DFT results

Compound & Space group & Case & Functional & Remark & Result \\
\hline
oxygen diffusion from below toward the Rh(110) surface & - & absorbed O (up to 2.15 Å deep) to adsorbed, each in its lowest-energy site, 1.6 atoms/nm² & RPBE on rescaled rev-vdW-DF2 geometries & - & overall barrier (without zero-point energy) 0.56 eV \\
missing O atom near the interface of a SiO$_2$ film on Si(110) & - & d = 3.5 Å from interface 1 into a-SiO$_2$, local coordination 2 × Si & HSE06 & one site in one model; one charge is only metastable; not converged with the cell's size; this method missed its lab check & transition level above valence band of Si (+2/+1) -0.64 eV; transition level below conduction band of Si (+2/+1) 1.76 eV; transition level above valence band of amorphous SiO2 (+2/+1) 2.90 eV; transition level below conduction band of amorphous SiO2 (+2/+1) 4.57 eV; transition level above valence band of Si (+2/0) -1.20 eV; transition level below conduction band of Si (+2/0) 2.33 eV \\
clean Si(100)-p(2×2) buckled-dimer surface after addition of 13.5 H atoms per nm² & - & recoil ejection of SiH3 from the surface, T = 0 K, supercell area 1.18 nm², one trajectory following a 3.858 eV outward normal recoil of the whole SiH$_3$ species, with its Si atom 0.90 Å deeper than the topmost atom and 1 Si–Si bond to the surface & r2SCAN molecular dynamics & - & rise of the SiH3 (at 10.62 fs) 0.50 Å; rise of the SiH3 (at 23.44 fs) 1.02 Å; rise of the SiH3 (at 38.84 fs) 1.51 Å; rise of the SiH3 (at 63.04 fs) 2.04 Å; rise of the SiH3 (at 96.04 fs) 2.52 Å \\
gaseous AlHF2 & - & name: difluorohydridoaluminium & B2GP-PLYP-D3(BJ)//ωB97X-D3(BJ) & - & vertical ionization energy 13.14 eV; adiabatic ionization energy 11.83 eV \\
OSG network (SiCOH) of composition Si$_{32}$C$_{16}$O$_{48}$H$_{32}$ whose bridging units are 25% CH$_2$ & - & one H2O molecule, bottleneck site of one cell, centred 0.74 Å from the nearest atom of the original gas-free glass, encircled by 9 Si, 3 C and 6 O ring atoms, nearest contact hydrogen to hydrogen at 1.85 Å & r2SCAN on r2SCAN+rVV10 geometries & not checked against measurements; the glass is a bond-switching model & barrier to permeation (highest point of the easiest path through the glass, relative to the free gas) 0.56 eV; barrier to diffusion (highest point of the easiest path through the glass, relative to the lowest site) 0.96 eV \\
near-interfacial V_O in an amorphous Al$_2$O$_3$/InGa$_3$Zn$_2$O$_8$ bilayer, both layers amorphous & - & 1.7 Å into the amorphous InGa3Zn2O8 from interface 2, total charge 0, reaction: the O vacancy + H2 → 2 H on its cations & HSE06 & one path at one site in one model; an end point may not be fully relaxed; not checked against measurements & forward barrier 1.19 eV; reverse barrier 1.30 eV; reaction energy (final less initial state) -0.11 eV \\
3C-SiC & F-43m & Ca on Si's site, charge -1, 1 unpaired electron, no free-carrier scattering & PBEsol (partly with r2SCAN force constants) + T-matrix and Boltzmann transport & the same calculation in r2SCAN missed its lab check on dopants that give free carriers; the defect's scattering is probably a little low; leaves out scattering by the defect's spin or reorientation; may not be converged in the phonon mesh; from a small supercell, whose images affect the defect strongly; sensitive to a small gap between the defect's levels & lattice thermal conductivity at 300 K (1e17 defects/cm³) 480 W/(m K); lattice thermal conductivity at 300 K (1e18 defects/cm³) 458 W/(m K); lattice thermal conductivity at 300 K (1e19 defects/cm³) 355 W/(m K); lattice thermal conductivity at 300 K (1e20 defects/cm³) 173 W/(m K) \\
a-Al$_2$O$_3$ (7.2 OH/nm²) & - & C atom (bonded to 2 H and 2 C) of intact adsorbed EtCOOH, 0.90 nm⁻² coverage & r2SCAN+rVV10 & one small patch, and a learned potential made the glass; the surface is metastable, as it has a lower form & shortest bond length C-H 1.09 Å; longest bond length C-H 1.10 Å; shortest bond length C-C 1.50 Å; longest bond length C-C 1.52 Å; height above the adsorbate-free surface's top heavy atom 1.9 Å \\
a-HfO$_2$ (6.7 OH/nm²) & - & reaction [C2H5O]* + HfCl4 → Cl* + [C2H5O]HfCl3 at a full inhibitor layer of ethanol (bound by EtOH + OH* → C2H5O* + H2O; 5.9 per nm²), slab cell with a surface area of 1.19 nm² & ωB97M-V//r2SCAN+rVV10 & not checked against measurements; in the adsorbed product the ligand only bridges to the surface; one patch of a glass that a learned potential made & reaction energy (from the separated reactants to the adsorbed products) -1.52 eV \\
gas-phase oxidative-addition pathway from CoCl$_2$ + HCl to CoHCl$_3$ & - & - & ωB97X-D3(BJ) & spin-contaminated; a species has a lower, rearranged form & reaction entropy at 298 K and 1 bar -121.5 J/(mol K); zero-point contribution to the reaction enthalpy 4.3 kJ/mol \\
amorphous InGaZnO$_4$ & - & O atom (of a hydroxyl; neighbours Zn at 1.96 Å (which has 4 O), Ga at 2.01 Å (4 O); H at 0.980 Å; 0.98 Å from the defect) at interstitial H (charge -1; as a hydroxyl; nearest metals Ga at 2.6 Å, Zn at 2.6 Å, Zn at 2.7 Å, In at 3.0 Å and Ga at 3.2 Å) & HSE06 on r2SCAN geometries & such values missed their lab check; a learned potential made the glass; it may ionize in a larger cell; metals trap two of the electrons, and in HSE06 such forms are almost never as stable as charge +1; includes a lasting rearrangement of the glass & quadrupole coupling C_Q of ¹⁷O 6.70 MHz; field-gradient asymmetry η 0.78 \\
gaseous SiCl2(thf) & - & name: dichloro(tetrahydrofuran)silicon & ωB97M-V//ωB97X-D3(BJ) & - & Si 3p share of the extra electron's orbital in the fragmented anion 84 %; Cl 3p share of the extra electron's orbital in the fragmented anion 13 %; root-mean-square radius of the extra electron's orbital in the fragmented anion 1.9 Å \\